Calculated properties

NaAcOSe (P4/nmm)
functional: r²SCAN
CBM effective mass: 0.28 m_e

RhIr2Sn4 (R-3m)
functional: r²SCAN
C11: 193 GPa
C12: 128 GPa
C13: 107 GPa
C33: 227 GPa
C44: 80.6 GPa
C14: 5.8 GPa

Co4AuSe8 (F-43m)
functional: r²SCAN
shortest Co–Se bond length: 2.36 Å
shortest Au–Se bond length: 2.47 Å

C16H48Si8 (P-1)
functional: r2SCAN+rVV10
Si 3p orbital occupancy per atom: 2.4
C 2p orbital occupancy per atom: 3.6
C 2p-band center vs. VBM (occupied states): -4.39 eV
H 1s orbital occupancy per atom: 0.6
H 1s-band center vs. VBM (occupied states): -4.80 eV